Simulation summary

| compound | space group | system | method | result |
|---|---|---|---|---|
| ditin trisulfide | #164 | - | optB86b-vdW | magnetic moment per atom 0.00 μB/atom |
| Fe5Pt | Cmmm | (131) surface | r2SCAN | surface energy 2.35 J/m² |